1. BaMo2P2 (I4/mmm): r2SCAN meta-GGA atomic volume 21 Å³ per atom
2. CsRbBr5Cl (Pmn2_1), nonmagnetic calculation: r2SCAN+rVV10 atomic volume 35 Å³ per atom